DFT results

According to r²SCAN+rVV10, RbKAgBr3 (P21/m) has an absolute value of eQV_zz/h at the potassium nucleus of 0.614 MHz, a maximum potassium nuclear quadrupole resonance (NQR) frequency of 0.326 MHz, an EFG Vzz (Ag) of -2.54 ×10²¹ V/m² and an EFG asymmetry (Ag) of 0.11.